Simulation summary

With r²SCAN, we obtain for lanthanum tin oxide (La2SnO2) (space group I4/mmm) a frequency of the lowest Γ-point optical mode of 65 1/cm and a highest Γ-point phonon frequency without LO–TO splitting of 450 1/cm. Calculations on titanium monosulfide (space group P-6m2) with r²SCAN yield a frequency of the lowest Γ-point optical mode of 323 1/cm and a highest Γ-point phonon frequency without LO–TO splitting of 377 1/cm.